{"compound": "one Bi atom on free-standing pristine monolayer 1T-PtSe2", "system": "where it lands, in a periodic sheet of 48 atoms", "method": "HSE06+rVV10 on r2SCAN+rVV10 geometries", "highest occupied level relative to vacuum on the atom side [eV]": -5.23, "lowest unoccupied eigenvalue aligned to the electrostatic vacuum potential on the atom's side [eV]": -4.46}
{"compound": "single Li adatom on free-standing pristine monolayer h-BN under 4% biaxial tensile strain", "system": "where it lands, in a periodic sheet of 72 atoms", "method": "HSE06+rVV10 on r2SCAN+rVV10 geometries", "highest occupied level relative to vacuum on the atom side [eV]": -3.05, "lowest unoccupied eigenvalue aligned to the electrostatic vacuum potential on the atom's side [eV]": -1.74}
{"compound": "one Hf atom on free-standing monolayer h-BN with a six-atom hole (one ring) whose 6 rim atoms each carry one H", "system": "where it lands, in a periodic sheet of 72 atoms", "method": "HSE06+rVV10 on r2SCAN+rVV10 geometries", "highest occupied level relative to vacuum on the atom side [eV]": -4.08, "lowest unoccupied eigenvalue aligned to the electrostatic vacuum potential on the atom's side [eV]": -2.25}
{"compound": "Sr (single atom) / free-standing 1L h-BN with tetravacancy (1 N + 3 adjacent atoms missing)", "system": "where it lands, in a periodic sheet of 68 atoms", "method": "r2SCAN+rVV10", "highest occupied level relative to vacuum on the atom side [eV]": -5.71, "lowest unoccupied eigenvalue aligned to the electrostatic vacuum potential on the atom's side [eV]": -5.05}
{"compound": "isolated Sn atom on a suspended pristine InSe monolayer", "system": "where it lands, in a periodic sheet of 64 atoms", "method": "r2SCAN+rVV10", "highest occupied level relative to vacuum on the atom side [eV]": -5.03, "lowest unoccupied eigenvalue aligned to the electrostatic vacuum potential on the atom's side [eV]": -3.88}
{"compound": "one Ir atom on free-standing monolayer InSe with one Se vacancy in the upper face", "system": "where it lands from above, in a periodic sheet of 63 atoms", "method": "r2SCAN+rVV10", "highest occupied level relative to vacuum on the atom side [eV]": -6.20, "lowest unoccupied eigenvalue aligned to the electrostatic vacuum potential on the atom's side [eV]": -5.35}
{"compound": "one Cu atom on free-standing pristine monolayer 1H-WSe2, at 4% biaxial tension", "system": "where it lands, in a periodic sheet of 81 atoms", "method": "r2SCAN+rVV10", "remark": "the spin state depends on the k-mesh", "highest occupied level relative to vacuum on the atom side [eV]": -4.20, "lowest unoccupied eigenvalue aligned to the electrostatic vacuum potential on the atom's side [eV]": -4.11}
{"compound": "one In atom on free-standing monolayer 1H-MoSe2 with one Mo vacancy", "system": "where it lands, in a periodic sheet of 80 atoms", "method": "r2SCAN+rVV10", "highest occupied level relative to vacuum on the atom side [eV]": -5.44, "lowest unoccupied eigenvalue aligned to the electrostatic vacuum potential on the atom's side [eV]": -4.79}
{"compound": "Cu adatom on a free-standing 1T-SnS2 monolayer with a nearest-neighbour S divacancy across the layer, one vacancy in the top and one in the bottom face", "system": "where it lands, in a periodic sheet of 46 atoms", "method": "HSE06+rVV10 on r2SCAN+rVV10 geometries", "highest occupied level relative to vacuum on the atom side [eV]": -6.10, "lowest unoccupied eigenvalue aligned to the electrostatic vacuum potential on the atom's side [eV]": -5.22}
{"compound": "single Nb atom on suspended single-layer 1T-PtSe2 with one V_Se in the top face", "system": "where it lands from above, in a periodic sheet of 47 atoms", "method": "r2SCAN+rVV10", "highest occupied level relative to vacuum on the atom side [eV]": -5.36, "lowest unoccupied eigenvalue aligned to the electrostatic vacuum potential on the atom's side [eV]": -4.27}
{"compound": "individual Zr atom on a free-standing 1H-WS2 membrane with a single-atom W vacancy", "system": "where it lands, in a periodic sheet of 80 atoms", "method": "r2SCAN+rVV10", "highest occupied level relative to vacuum on the atom side [eV]": -5.83, "lowest unoccupied eigenvalue aligned to the electrostatic vacuum potential on the atom's side [eV]": -5.59}
{"compound": "Ta adatom on free-standing 1L 1H-MoSe2 with a MoSe6 nanopore (one Mo and all six Se bonded to it absent)", "system": "where it lands, in a periodic sheet of 74 atoms", "method": "r2SCAN+rVV10", "highest occupied level relative to vacuum on the atom side [eV]": -5.36, "lowest unoccupied eigenvalue aligned to the electrostatic vacuum potential on the atom's side [eV]": -5.24}